Computed values

Calculations on Ni in place of one Al atom in the top plane of the Al-terminated NiAl(100) surface with r2SCAN+rVV10 on rescaled rev-vdW-DF2 geometries (remark: the same calculation in rev-vdW-DF2 missed its lab check on pure metals; the clean slab may be magnetic) yield a substitution energy (Ni taken from ferromagnetic solid Ni, Al returned to solid Al) of 0.37 eV. With BEEF-vdW on rescaled rev-vdW-DF2 geometries, we obtain for rhodium replacing one titanium atom 4.2 Å below the silicon-terminated (021) face of C49-TiSi2 (cell axes ordered a < c < b) (remark: the same calculation in rev-vdW-DF2 missed its lab check on pure metals; the real surface would probably be partly covered by its own adatoms) a substitution energy (Rh taken from solid Rh, Ti returned to solid Ti) of 1.71 eV and a segregation energy (from the like site 4.5 Å deep, negative if this site is favored) of 0.03 eV.